Simulation summary

Cs2HgClBr3 in Immm, (100) face, 10.9 Å thick layer
functional: LDA
electron affinity χ: 4.07 eV

Sc2Sb2STe5, sheet
functional: revTPSS
remark: doubtful
electron affinity χ: 4.31 eV

Ba2Bi2O2Te3 in C2/m, (010) face, 4.3 Å thick layer
functional: HSE06
electron affinity χ: 2.70 eV

cesium tetrahydridoborate (CsBH4) in F-43m, (110) face, 12.8 Å thick layer
functional: PBEsol
electron affinity χ: 1.05 eV

scandium sesquitelluride (Sc2Te3) in R-3c, (0001) face, 9.9 Å thick layer
functional: HSE06
electron affinity χ: 4.54 eV

InGa3P3Sb in P3m1, (11-20) face, 4.0 Å thick layer
functional: HISS+SOC
electron affinity χ: 3.54 eV

orthorhombic perovskite scandium orthoaluminate, (100) face, 10.4 Å thick layer
functional: mBEEF
electron affinity χ: 3.21 eV

Ca2PbSnO6, slab cut parallel to the (010) plane, around 12 Å in thickness, indices relative to the ordered structure's axes, outermost O exchanged for Se
functional: HSE06
electron affinity χ: 5.34 eV

Pb4CdS5 in Immm, (010) face, 11.7 Å thick layer
functional: PBEsol
electron affinity χ: 3.30 eV

CaBiO3 in P21/c, (010) face, 12.0 Å thick layer
functional: HISS
electron affinity χ: 2.98 eV

ScIn3S6 in P21/m, (010) face, 3.8 Å thick layer
functional: r²SCAN
electron affinity χ: 4.72 eV

strontium metatantalate (SrTa2O6) in P-31m, (11-20) face, 10.6 Å thick layer
functional: PBEsol
electron affinity χ: 3.49 eV

NaF3 in R-3m, (11-20) face, 3.7 Å thick layer
functional: HSE12
electron affinity χ: 5.06 eV

CsCdInP2 in C2/m, (100) face, 20.5 Å thick layer
functional: rev-vdW-DF2
electron affinity χ: 3.17 eV

Ba2GeO2Te2 in P21/m, (010) face, 9.6 Å thick layer
functional: HSE03
electron affinity χ: 3.34 eV

caesium hexafluoroplatinate(IV) (Cs2PtF6) in P-3m1, (11-20) face, 9.3 Å thick layer
functional: HSE06
electron affinity χ: 3.16 eV

cadmium diiodide (CdI2) in P-3m1, atomically thin sheet, 3-layer
functional: HSE06+D3
electron affinity χ: 3.65 eV

Y2Sc2AlN5 in C2/m, (100) face, 14.1 Å thick layer
functional: HISS
electron affinity χ: 2.59 eV

ordered In0.2Al0.8Sb in I-4m2, (100) face, 4.4 Å thick layer
functional: HSE06
electron affinity χ: 3.53 eV

RbKSc2As2O in I4mm, (100) face, 8.7 Å thick layer
functional: r²SCAN
electron affinity χ: 1.58 eV

SnGe3Se3Te in R3m, (11-20) face, 4.0 Å thick layer
functional: r²SCAN
electron affinity χ: 3.88 eV

Al4P2AsSb in P3m1, (11-20) face, 8.0 Å thick layer
functional: r²SCAN
electron affinity χ: 3.81 eV

Sr2ZnSb2 in Cmc21, (100) surface, 4.6 Å film
functional: r²SCAN
electron affinity χ: 1.47 eV

ordered AlP0.5Sb0.5 in R3m, (11-20) face, 8.2 Å thick layer
functional: r2SCAN+D3(BJ)-ATM+SOC
electron affinity χ: 4.19 eV